Computed values

| Compound | Space group | Functional | Remark | ω_max(Γ) [1/cm] |
|---|---|---|---|---|
| Ni₃FePt₄ | P4/mmm | PBEsol | without LO-TO splitting | 262 |